Calculated properties

Task: estimate the DFT (r2SCAN) result for Hf2V3Pt (space group No. 166).
Answer: absorption of a small sphere in water (400 to 700 nm) 13 μm²/μm³ and absorption of a small sphere in water (700 to 1350 nm) 3.3 μm²/μm³